Simulation summary

Crystal, Symmetry, Functional, Result
cubic Cu3Ni4ZrO12, "Im-3, #204", r2SCAN, net magnetic moment μ 0.25 Bohr magnetons per atom
monoclinic EuSbO4 (100) surface, "P21/c, #14", r2SCAN+rVV10, ionization potential (IP) 5.18 eV